Calculated properties

crystal; space group; functional; result; observed
GeSe2F5; C2/m; r2SCAN+rVV10; N(EF) 0.12 per eV per atom; -
sillimanite (Al2SiO5); Pnma; DFT (r2SCAN); "G-modulus 94.3 GPa; Young modulus 239 GPa; negative ratio of transverse to axial strain 0.27; ρ 3.24 g/cm^3; bulk modulus (K) 169 GPa; universal anisotropic index 0.42"; shear modulus 91.5 GPa (sillimanite, 298 K, Voigt-Reuss-Hill average), Young's modulus 235.9 GPa (sillimanite), Poisson's ratio 0.271 (sillimanite, single crystal, 298 K, Hill average from single-crystal elastic constants, Brillouin scattering), density 3.247 g/cm³ (sillimanite, 298 K), bulk modulus 166.4 GPa (sillimanite, single crystal, Reuss average of single-crystal stiffnesses, Brillouin scattering)
Ni5B3; I4/mcm; DFT (r2SCAN); "Re εr at 633 nm wavelength -11; dielectric loss factor ε″ at 633 nm wavelength 19"; -
CeZrV2O6; R3; hybrid DFT (HSE06); calculated direct gap Eg^dir 2.03 eV; -
Pb(NH3)2Br2; C2/m; r2SCAN+rVV10; "elastic modulus c44 2.6 GPa; elastic modulus c55 4.4 GPa; elastic modulus c66 0.5 GPa; elastic modulus c15 -4.6 GPa; elastic modulus c25 -3.6 GPa; elastic modulus c35 -4.5 GPa"; -
Au8Sn; Immm; DFT (r2SCAN); "shortest Au–Au distance 2.90 Å; dNN(Au–Sn) 2.94 Å"; -
BaPa4O10; I4/mmm; DFT (r2SCAN); "magnetic polarization J 0.095 T; P(EF) 62 %"; -
ZnMn2O8; P-3; r2SCAN+rVV10; "E_above_hull 240 meV per atom; cohesive energy Ec 4.09 eV/atom; ρ 3.44 g/cm^3"; -
La4SiPBr2; P2/m; r2SCAN+rVV10; "mean atoms-in-molecules (AIM) charge on La 1.44 e; mean atoms-in-molecules (AIM) charge on Si -2.01 e; mean atoms-in-molecules (AIM) charge on P -1.94 e; mean atoms-in-molecules (AIM) charge on Br -0.91 e"; -
Ba3U2NpO9; C2/m; r2SCAN+U; "E_above_hull 33 meV per atom; ρ 8.06 g/cm^3"; -
ringwoodite (magnesium orthosilicate); -; hybrid DFT (HSE06); calculated energy band gap 6.99 eV; Mg2SiO4 (forsterite, Pnma): band gap 8.7 eV (300 K, normal-incidence specular reflectance)
MgTiPt2Sb2; I-42d; r2SCAN shifted to the HSE06 gap; "RI at 589 nm (polarization ⊥ c) 4.68; refractive index at 589 nm for light polarized along c 4.76"; -
SrRhAg; Imma; DFT (r2SCAN); "Re εr at 633 nm wavelength -1.0; dielectric loss factor ε″ at 633 nm wavelength 17"; -
Ag2Hg2US6; C2/m; hybrid DFT (HSE06); "calculated direct gap Eg^dir 1.20 eV; calculated band gap with SOC 0.95 eV; calculated minimum vertical band gap in the presence of SOC 0.97 eV"; -
HgZnNiF6; P-31c; r2SCAN+U; "ratio of bulk to shear moduli (K/G) 3.90; speed of longitudinal sound waves 4.41 km s⁻¹; transverse sound velocity 1.93 km s⁻¹; mean sound velocity vm 2.18 km s⁻¹; TD 275 K; κL,min 0.83 W/(m K)"; -
NaFe4Sb12; Im-3; DFT (r2SCAN); formation enthalpy -0.02 eV/atom; -